Simulation summary

- α-cristobalite SiO2(101) with 4.9 single silanols per nm², band of the rock of CH2 bonded to C and Si (mixed with the antisymmetric Si-O stretch of O bonded to C and Si; the higher in wavenumber of 2 such; one mode per cell) at the reacting site after the step O-H* + Si(nPr)(OMe)3 → O-Si(nPr)(OMe)2* + MeOH, 1.6 nm² cell: r²SCAN+rVV10 (remark: such values missed their lab check in r2SCAN+rVV10; the product may have lower forms) harmonic frequency ω 824 1/cm
- bare silicon (001) surface with a 2×1 reconstruction, band of the scissor of SiH2 bonded to C and Ge (one mode per cell) at the reacting site after the step SiH3CH3(g) → SiH2CH3* + H* (at neighbouring atoms of two dimers in one row (bare Ge and bare Ge)), 2.4 nm² cell: GGA-PBEsol (remark: the product may have lower forms) harmonic frequency ω 887 1/cm
- HfO₂(001) (monoclinic, hydroxylated, 7.6 bridging OH/nm²), band of the bend of OH bonded to two Hf (the 2nd highest in wavenumber of 3 such; one mode per cell) at the reacting site before the step O-H* + SiMe3(NMe2) → O-SiMe3* + HNMe2, 1.1 nm² cell: rev-vdW-DF2 (remark: such values missed their lab check in r2SCAN+rVV10) harmonic frequency ω 689 1/cm
- β-Si3N4(0001) with 6.0 NH2 and 6.0 NH per nm², band of the bend of NH bonded to two Si (mixed with the torsion of NH2 bonded to Si; the 4th highest in wavenumber of 4 such; one mode per cell) at the reacting site before the step N-HfCl3* + NH3 → N-HfCl2(NH2)* + HCl (earlier: HfCl4 binds at N-H and loses Cl as HCl), 1.5 nm² cell: GGA-PBEsol (remark: such values missed their lab check in r2SCAN+rVV10) harmonic frequency ω 688 1/cm